Simulation summary

Formula; Space group; System; Theory; Remark; Result
LaY4Cu5; P4/mmm, tetragonal; -; r2SCAN+SOC; -; density of states within about 0.4 eV of the Fermi level 0.692 states/eV per atom
PtPdSi; P4/nmm, tetragonal; neutral Pd_Si, 24-site supercell; MGGAC; -; density of states within about 0.4 eV of the Fermi level 0.352 states/eV per atom
Ga4NPAs2; Pmm2, orthorhombic; Sb_N, 1 out of 4; hybrid DFT (HSE06); doubtful: the average over energy may be far from the value at the Fermi level itself, and can even change the other way; density of states within about 0.4 eV of the Fermi level 0.014 states/eV per atom
L12 scandium trialuminide; -; -; DFT (r2SCAN); -; density of states within about 0.4 eV of the Fermi level 0.306 states/eV per atom
Co3Ag2; P3m1, trigonal; Pd_Ag (site 3 of 4), doped with 8.33% palladium; DFT (PBEsol); -; "density of states within about 0.4 eV of the Fermi level 0.921 states/eV per atom; spin polarisation near the Fermi level -59.14 %; net spin moment of the cell 29.67 μB; largest spin moment on one atom 1.794 μB"
Ca2Au3Zn4Sn; C222; Pd substituting for Au (8-fold site), 1 in 9; DFT (r2SCAN); -; density of states within about 0.4 eV of the Fermi level 0.386 states/eV per atom
V3Mo2Pd; P4/mmm, tetragonal; Ti_V (next to 4 Mo, 4 Pd and 6 V), 1 out of 12; DFT (PBEsol); -; density of states within about 0.4 eV of the Fermi level 0.953 states/eV per atom
Ca2RhIr3Sn4; P-4m2; -; hybrid DFT (HSE06); -; density of states within about 0.4 eV of the Fermi level 0.390 states/eV per atom
Ru3CoAgAl5; Cm, monoclinic; Ir_Ru (next to 1 Ag, 7 Al, 2 Co and 4 Ru), 1 out of 9; DFT (PBEsol); -; "density of states within about 0.4 eV of the Fermi level 0.537 states/eV per atom; spin polarisation near the Fermi level -32.37 %; net spin moment of the cell 6.657 μB; largest spin moment on one atom 1.752 μB"
MnNi6Zn; P-6m2, hexagonal; -; DFT (r2SCAN); -; "density of states within about 0.4 eV of the Fermi level 0.725 states/eV per atom; spin polarisation near the Fermi level -48.44 %; largest spin moment on one atom 3.638 μB"
VCr8; I4/mmm; -; DFT (r2SCAN); -; density of states within about 0.4 eV of the Fermi level 0.575 states/eV per atom
FeAl2B2; P4/mbm; neutral Al vacancy, 40-atom cell; DFT (PBEsol); -; "density of states within about 0.4 eV of the Fermi level 0.434 states/eV per atom; largest spin moment on one atom 0.000 μB"